First-principles data

With HSE06 ΔSCF on r2SCAN+rVV10 geometries, we obtain for a Cl atom (in Cl2Si; bonded to Si, and to Hf of the surface) of the adsorbed product of the step SiCl3* → SiCl2* + Cl* (earlier: Si2Cl6 dissociates at its bond to SiCl3; SiCl3 = trichlorosilyl) on bare monoclinic HfO2(-111) (coverage 0.76 per nm²) (remark: its lab check passed, but had no case like this; the product may have lower forms) a core-level Cl 2p3/2 binding energy (from the vacuum level of the adsorbate-free surface, calibrated to one measured line) of 205.47 eV.